Computed values

| crystal | symmetry | case | method | remark | result |
|---|---|---|---|---|---|
| inward diffusion of O at the Si-terminated NbSi2(10-12) surface | - | the most weakly bound atom of an adsorbed layer of 4.9 O atoms/nm² (5 per cell), with the others left on the surface, from its most stable site on the surface to that up to 2.15 Å deep | RPBE on rescaled rev-vdW-DF2 geometries | not checked against measurements; a lower route may have been missed; the saddle leads to a state with another adatom moved | overall barrier (without zero-point energy) 2.00 eV |
| Sc_Ga + V_N complex at the (21-30)-plane 180° domain wall in wurtzite GaN | - | IDB* structure, kink-kink separation 2.5 cells, kink-mediated wall motion using the existing kinks, charge q = +1, defect at (0.333, 0.667, 0) + (-0.333, 0.333, 0) in nonpolar-parent fractional coordinates, areal density 1/(87 Å²) on the wall | HSE06 on r2SCAN+rVV10 geometries | not checked against measurements; uncorrected for its images' field, which can attract the wall | highest overall climb for the wall to pass the defect (easier direction) 1.584 eV; highest overall climb for the wall to pass the defect (harder direction) 1.589 eV |
| amorphous Si3N4 with 4.3 NH2 and 4.3 NH per nm² | - | reaction N-H* + MoO2Cl2 → N-MoO2Cl* + HCl at a full inhibitor layer of butylamine (bound by BuNH2 → C4H11N*; 1.7 per nm²), 1.16 nm² cell, gas at 10 Pa | transition-state theory on rev-vdW-DF2//r2SCAN+rVV10 | not checked against measurements; an unconfirmed saddle; its edge-sharing tetrahedra may be unusually reactive; one patch of a glass that a learned potential made; the separated products may be too high; the slab has a lower form; with estimated vibrations | log10 of the net rate per site in s⁻¹, ignoring competing reactions (250 °C) 1.7; log10 of the net rate per site in s⁻¹, ignoring competing reactions (400 °C) 3.3; log10 of the net rate per site in s⁻¹, ignoring competing reactions (550 °C) 3.1 |
| gas-phase reaction Ir(C5Me5)(chd) → Ir(C5Me5) + chd | - | chd: 1,3-cyclohexadiene | a collision-limit estimate on r2SCAN-D4//PBE0-D3(BJ) | not checked against measurements | log10 of an upper bound on the high-pressure rate constant in s⁻¹ (200 °C) -26.5; log10 of an upper bound on the high-pressure rate constant in s⁻¹ (300 °C) -18.0; log10 of an upper bound on the high-pressure rate constant in s⁻¹ (400 °C) -12.1 |
| otherwise H-covered Ge(110) | - | reaction Si2H6(g) → SiH3* + SiH3* (dissociative adsorption) at two bonded surface atoms (bare Ge and bare Ge), 1.36 nm² cell | transition-state theory on RPBE//r2SCAN+rVV10 | r2SCAN+rVV10 missed its lab check on barriers | log10 of the rate of crossing the barrier in s⁻¹ (from the gas at 1 Torr, per free site, 300 °C) -9.7; log10 of the rate of crossing the barrier in s⁻¹ (from the gas at 1 Torr, per free site, 400 °C) -8.1; log10 of the rate of crossing the barrier in s⁻¹ (from the gas at 1 Torr, per free site, 500 °C) -6.8 |
| famatinite Cu3SbS4 | I-42m | r2SCAN-relaxed structure | r²SCAN | it has a gap, or nearly one, in some functional, so may be no metal | product ρλ of resistivity and mean free path (constant mean free path, along a) 120 ×10⁻¹⁶ Ω m²; product ρλ of resistivity and mean free path (constant mean free path, along c) 147 ×10⁻¹⁶ Ω m²; product ρλ of resistivity and mean free path (constant mean free path, from the conductivity's mean over directions) 128 ×10⁻¹⁶ Ω m² |
| SiHOH* dissociation to OH* + SiH* on Si-terminated WSi2(112) (tetragonal phase) | - | - | rev-vdW-DF2 | not checked against measurements | reaction energy (each species adsorbed separately) -0.30 eV |
| unsupported (-111) nanosheet comprising 6 cationic layers of m-Hf0.5Zr0.5O2 (P21/c) | - | Hf and Zr in alternate planes, bare, doped with 1 Ti for Hf per 44 Å² cell, dopants in the outermost cation layer | r2SCAN+rVV10 | this method missed its lab check | segregation energy from the film's middle (negative if favorable) -0.269 eV per Ti |
| AlAs | F-43m | under uniaxial tension along [110], all other stress components relaxed | r²SCAN | - | volume change (at 15% tensile strain) 5.9 %; volume change (at 17.5% tensile strain) 6.5 %; volume change (at 20% tensile strain) 6.9 %; volume change (at 22.5% tensile strain) 7.1 %; volume change (at 25% tensile strain) 7.1 %; volume change (at 27.5% tensile strain) 6.2 % |
| aqueous reaction with reactants Si(OH)3(OCH2CH3) and HF and products CH3CH2OH and SiF(OH)3 | - | un-ionized molecules at 1 M in pure water, without explicit solvation | PBE0-D3(BJ)/SMD//B3LYP-D4 | checked against only a few measurements; the continuum hydrates HF too weakly | Gibbs energy of reaction at 25 °C -43.2 kJ/mol |
| CuAuSn | I4/mmm | - | PBEsol + Boltzmann transport | the same calculation in r2SCAN missed its lab check | electron mean free path at 295 K, as ρλ over the phonon-limited resistivity (along a) 10.6 nm; electron mean free path at 295 K, as ρλ over the phonon-limited resistivity (along c) 10.8 nm; current-weighted electron mean free path at 295 K (along a) 11.4 nm; current-weighted electron mean free path at 295 K (along c) 11.3 nm |
| gas-phase dissociative electron attachment e⁻ + Te(tBu) → Te + tBu⁻ | - | - | r2SCAN-D4//ωB97X-D3(BJ) | not checked against measurements | thermochemical threshold energy at 0 K 2.04 eV |